Within Stillinger-Weber (force field), Hg2STe (P-4m2) (biaxially strained by +1% in the (001) plane) is found to have an average volume per atom of 29 Å^3/atom.
ZrVInC (P-3m1) was studied in r²SCAN, where its N(E) within ~0.2 eV of E_F equals 0.545 states/eV per atom.
HfPdCuIn (F-43m) (biaxially strained by +3% in the (110) plane) was studied in r²SCAN, where its average volume per atom equals 17 Å^3/atom.
Au2AgZn (P4/mmm) was studied in GGA-PBEsol, where its lowest zone-center optical phonon frequency (negative if imaginary) equals 67.27 cm-1, its basal-plane resistivity due to electron-phonon scattering at 300 K equals 4.516 μΩ cm, its c-axis resistivity due to electron-phonon scattering at 300 K equals 5.441 μΩ cm, its electron-phonon coupling constant λ equals 0.294 and its conduction-electron mean free path at 300 K equals 19.50 nm.
Experiment gives YAu2Si2 (I4/mmm) a = 4.23, c = 10.18 Å (ThCr2Si2 type, X-ray powder diffraction). YAu2Si2 (I4/mmm) was studied in r²SCAN, where its density equals 9.750 g/cm3, its mean nearest-neighbour (NN) spacing equals 2.576 Å, its a-axis length equals 4.245 Å, its unit-cell edge length c equals 10.19 Å and its mean bond length between the Au site and its 4 nearest neighbours equals 2.544 Å.
InGaAl3Sb5 (R3m) was studied in r²SCAN (remark: doubtful), where its c-axis lattice thermal conductivity at 300 K equals 11.53 W/m-K.
Sn2HfGeN4 (Cm) (ε_[010] = +3%, uniaxial) was studied in r²SCAN, where its a-axis length equals 9.376 Å, its unit-cell edge length b equals 6.025 Å, its unit-cell edge length c equals 5.251 Å, its density equals 7.203 g/cm3, its mean nearest-neighbour (NN) spacing equals 1.979 Å and its d_min(Ge–first shell) equals 1.828 Å.
Co4SiGe (P4/mmm) was studied in DFT-LDA (remark: doubtful), where its total magnetic moment per atom equals 0.2 μB per atom.
Within PET-OMAD-S+D3(BJ) (machine-learned potential), TiP2S6 (R3) is found to have a formation enthalpy of -0.7 eV/atom.
VCr2 (I4/mmm) was studied in MACE-MPA-0 (machine-learned potential), where its lowest zone-center optical phonon frequency (negative if imaginary) equals 234.9 cm-1.
A15 tungsten (ε_[110] = -0.5%, uniaxial) was studied in HSE, where its N(E) within ~0.2 eV of E_F equals 0.262 states/eV per atom, its E_strain equals 0.414 meV/atom and its uniaxial stress (tension positive) equals -1.669 GPa.
Ga2AlB2As5 (R3m) was studied in GGA-PBEsol (remark: doubtful: the gap is so narrow that the bands may be crossed or inverted), where its calculated E_gap equals 0.1 eV.
As measured, unstrained WS2 (3R, R3m) has a smallest direct gap of 2.06 eV (77 K, A exciton transition energy, exciton binding not added). Within rev-vdW-DF2, 3R-tungsten disulfide (R3m) (ε_[11-20] = +1%, uniaxial) is found to have a calculated smallest valence-to-conduction band gap at the same k-point of 1.829 eV.
Within r²SCAN, Sc4Ga3N7 (R3m) is found to have a hole eff. mass (directional harmonic avg.) of 0.685 m_0.
Within r²SCAN, Ga4GeBi2Se (I-42m) is found to have a lowest zone-center optical phonon frequency (negative if imaginary) of 46.86 cm-1.
Within optPBE-vdW, Ga2AlAs2P (Cm) is found to have a hole eff. mass (directional harmonic avg.) of 0.177 m_0 and a mixing energy relative to Ga2AlP3 and Ga2AlAs3 in the Cmc21 structure of 7.825 meV/atom.